Calculated properties

compound & symmetry & functional & Wulff-averaged surface energy [J/m^2] & ECS flatness & elongation of the Wulff shape & equilibrium crystal shape (ECS) sphericity Ψ & energy of formation for a particle 5 nanometres in size [eV atom⁻¹] \\
\hline
cubic HfNiBi & F$\bar{4}$3m, No. 216 & DFT-r2SCAN & 0.863 & 1 & 1 & 0.97 & -0.102 \\